First-principles data

1. HfSiO4 (space group I41/amd), Y on Hf's site next to a vacancy of O, in its lowest form at each charge: hybrid DFT (HSE06) (remark: not checked against measurements) change in charged-state formation energy at E<sub>F</sub> = VBM, q = -1, hydrostatic ΔV/V = -1.5% 95 meV, change in charged-state formation energy at E<sub>F</sub> = VBM, q = -1, hydrostatic ΔV/V = +1.5% -108 meV, change in defect formation energy at -2% biaxial strain in the (001) plane for charge state -1, with the Fermi level at the VBM 155 meV, change in defect formation energy at +2% biaxial strain in the (001) plane for charge state -1, with the Fermi level at the VBM -217 meV, formation energy at -1% strain under [100] uniaxial stress relative to the unstrained crystal, charge state -1, energetically most favourable orientation, Fermi level at the valence band maximum 23 meV, formation energy at +1% strain under [100] uniaxial stress relative to the unstrained crystal, charge state -1, energetically most favourable orientation, Fermi level at the valence band maximum -62 meV
2. amorphous-phase Y<sub>2</sub>Si<sub>2</sub>O<sub>7</sub>, one H2O molecule, at one cell's lowest site, centred 2.19 Å from the nearest atom of the undisturbed glass, closest contact H to O 1.23 Å, at rest: r2SCAN+rVV10 (remark: a learned potential made the glass; for the intact gas, which may also react with the glass) highest harmonic frequency of the guest (host atoms fixed) 3720 cm-1, rigid-host harmonic frequency ω of guest mode 2 (in descending order of frequency) 1450 cm-1, 3rd highest guest harmonic frequency in the frozen-host approximation 1260 cm-1, 4th highest harmonic frequency from the guest-only partial Hessian 1190 cm-1, 5th highest harmonic frequency from the guest-only partial Hessian 940 cm-1, 6th highest harmonic frequency from the guest-only partial Hessian 760 cm-1
3. gaseous GeMe2Cl, name: chlorodimethylgermanium: binary-encounter-Bethe (BEB) theory on G0W0 levels//ωB97X-D3(BJ) (remark: not checked against measurements) σ<sub>ion</sub> (total, electron impact, 10 eV) 0.243 Å², σ<sub>ion</sub> (total, electron impact, 12 eV) 0.719 Å², σ<sub>ion</sub> (total, electron impact, 15 eV) 2.37 Å², σ<sub>ion</sub> (total, electron impact, 20 eV) 5.76 Å², σ<sub>ion</sub> (total, electron impact, 30 eV) 10.2 Å², σ<sub>ion</sub> (total, electron impact, 50 eV) 13.4 Å²
4. an α-In2Se3-type monolayer of Al2SSe2 (S-Al-Se-Al-Se from the bottom), the polar form is the one with its fourfold metal below, in the reversed form with its fourfold metal above, on the polar form's lattice: DFT (r2SCAN) (remark: not checked against measurements) E<sub>VBM</sub> − E<sub>vac</sub> (top side) -5.016 eV, CBM energy referenced to the top-surface vacuum level -2.786 eV
5. reaction Ti(CH3)2Cp2* → Ti(cyclo[CCHCHCHCH])(CH3)2(Cp)* + H* on Si-terminated C54-TiSi2(111) precovered with 8.8 Si per nm², 1.82 nm² cell: harmonic transition-state theory on optB88-vdW//rev-vdW-DF2 (remark: the same calculation in rev-vdW-DF2 missed its lab check on clean surfaces' barriers; a pose with a barely broken bond is lower; an adsorbed state may be short-lived; the search may have missed a lower arrangement of the layer; may be too fast, as any rise to the separated fragments isn't counted) log10 of the forward rate constant in s⁻¹ at 200 °C 3.2, log10 of the forward rate constant in s⁻¹ at 300 °C 4.7, log10 of the forward rate constant in s⁻¹ at 400 °C 5.8
6. reaction SiH3CH3* → CH3* + SiH3* on Si-terminated PtSi(011) (axes b < a < c) precovered with 15.8 Si per nm², 1.58 nm² cell: optB88-vdW//rev-vdW-DF2 (remark: the same calculation in rev-vdW-DF2 missed its lab check on clean surfaces' barriers; the search may have missed a lower arrangement of the layer; it binds differently on the clean surface) coverage-induced shift of the transition-state energy from its clean-surface value, both relative to the gas phase 0.49 eV
7. amorphous InGaZnO_x (In/Ga/Zn molar ratio 2/1/1), H atom (neighbours In at 2.01 Å (which has 5 O), In at 2.25 Å (4 O), In at 2.28 Å (4 O); nearest O at 2.65 and 2.74 Å) at an O vacancy holding one H (charge 0; as H on metal; the missing O was bonded to 3 In and 1 Zn; nearest metals In at 2.0 Å, In at 2.1 Å, In at 2.4 Å, Zn at 2.5 Å and Zn at 3.5 Å): LAK on r2SCAN geometries (remark: not checked against measurements; a learned potential made the glass; it may ionize in a larger cell; this form is never the stable one in HSE06) A<sub>iso</sub>(¹H) 152 MHz, ¹H A-tensor principal value (smallest by absolute value) 145 MHz, A<sub>mid</sub>(¹H) (hyperfine principal value of intermediate magnitude) 146 MHz, ¹H HFCC (largest-magnitude principal component) 164 MHz
8. the reaction AlH(CH3)2* → Al(CH3)2* + H* on Al/Ni-terminated NiAl(110) precovered with 3.0 Me-amd per nm², 1.64 nm² cell, Me-amd: N,N'-dimethylacetamidinate: harmonic transition-state theory on optB88-vdW//rev-vdW-DF2 (remark: the same calculation in rev-vdW-DF2 missed its lab check on clean surfaces' barriers) log10 of the forward rate constant in s⁻¹ at 200 °C 12.8, log10 of the forward rate constant in s⁻¹ at 300 °C 12.8, log10 of the forward rate constant in s⁻¹ at 400 °C 12.8, log10 k<sub>b</sub> (s⁻¹ per site, unit coverages) at 300 °C 7.9, log10 γ (reaction probability per gas-phase collision with the surface, no blocking by the layer, 300 °C) 0.0
9. Ga<sub>2</sub>O<sub>3</sub> with an amorphous structure, Ga atom (with a share of the trapped electrons; neighbours O at 1.87, 1.88 and 1.91 Å; nearest metal Ga at 2.40 Å; 3.31 Å from the defect) at interstitial H (charge -1; as a hydroxyl; nearest metals Ga at 2.3 Å, Ga at 2.3 Å, Ga at 2.4 Å, Ga at 2.5 Å and Ga at 2.9 Å): DFT (r2SCAN) (remark: a learned potential made the glass; metals trap two of the electrons; includes a lasting rearrangement of the glass) additional s electron count in the atom's sphere compared with its defect-free value 0.08
10. clean tantalum (110) surface, ordered monolayer of the phosphonic acid C10H6F17O3P (R-PO(OH)2 → RPO3H* + ½ H2, R = 1H,1H,2H,2H-perfluorodecyl), 3.26 molecules per nm², 1 per cell: rev-vdW-DF2 (remark: this kind of calculation missed its lab check; such changes were mostly too negative) ΔWF upon coating -2.22 eV
11. pristine Pd(111) surface, reaction H2O → OH* + H* (dissociative adsorption), 1.05 nm² cell: r2SCAN+rVV10 (remark: r2SCAN+rVV10's magnetism here may be an artefact) transition-state Bader charge of the reacting Pd atom 0.23 e, transition-state Bader charge of the reacting O atom -0.96 e, transition-state Bader charge of the reacting H atom 0.11 e
12. tungsten (W) (space group Im-3m, #229), step edge parallel to [-111] between (211) terraces, unreconstructed, one layer high, from the vicinal (312) surface with terraces 6.7 Å wide: DFT-PBEsol (remark: such dipoles came out smaller than the few measured ones) electric dipole moment of one repeat length of step (positive for work function change ΔΦ < 0) -0.048 D